- Zr₃RuO (space group Cmcm, #63), dilute Rh impurity: DFT (r2SCAN) (remark: it replaces Ru) heat of solution at saturation -0.21 eV, change of volume -0.3 Å³ per solute atom
- orthorhombic copper germanium selenide, dilute Rh impurity: DFT (r2SCAN) (remark: it replaces Ge) heat of solution at saturation 1.83 eV, change of volume -6.9 Å³ per solute atom
- SrAg4Sb2 (space group R-3m), dilute Co solute: DFT (r2SCAN) (remark: it replaces Ag) heat of solution at saturation 1.50 eV, change of volume -6.9 Å³ per solute atom, solute moment 1.8 μB
- hexagonal titanium diboride, dilute Si impurity: DFT (r2SCAN) (remark: it replaces B) heat of solution at saturation 2.31 eV, change of volume 9.3 Å³ per solute atom, strongest binding with a neighbouring vacancy 1.95 eV
- Hf₅Ge₃ (space group P6₃/mcm, #193), dilute point defect B(Ge): DFT (r2SCAN) heat of solution at saturation 1.62 eV, change of volume -8.5 Å³ per solute atom
- TaRu₇ (space group P-6m2, #187), dilute Pt impurity: DFT (r2SCAN) (remark: it replaces Ru) heat of solution at saturation 0.18 eV, change of volume 1.1 Å³ per solute atom
- La₃V₂N₆ (space group I4/mmm, #139), dilute point defect C(N): DFT (r2SCAN) heat of solution at saturation 0.62 eV, change of volume 3.0 Å³ per solute atom
- alpha-stannous oxide, dilute point defect Nb(Sn): r2SCAN+rVV10 heat of solution at saturation 3.49 eV, change of volume -7.2 Å³ per solute atom, strongest binding with a neighbouring vacancy 1.78 eV
- manganese tetraboride (space group Pnnm, #58), dilute point defect La(Mn): DFT (r2SCAN) heat of solution at saturation 13.85 eV, change of volume 18.5 Å³ per solute atom
- Ta₃GaC₂ (space group P6₃/mmc, #194), dilute Rh impurity: DFT (r2SCAN) (remark: it replaces Ga) heat of solution at saturation 1.86 eV, change of volume 2.3 Å³ per solute atom
- Ta5N6 (space group P63/mcm), dilute Si solute: DFT (r2SCAN) (remark: it replaces Ta) heat of solution at saturation 1.95 eV, change of volume -4.9 Å³ per solute atom
- SrPtGe (space group P2₁3, #198), dilute As impurity: DFT (r2SCAN) (remark: it replaces Ge) heat of solution at saturation 0.10 eV, change of volume -1.4 Å³ per solute atom